DFT results

| compound | space group | system | theory | maximum atom-resolved spin moment [μ_B] |
|---|---|---|---|---|
| Na₂US₃ (sodium uranium sulfide) | C2/m | (010) slab, 5.9 Å slab | r²SCAN | 0.056 |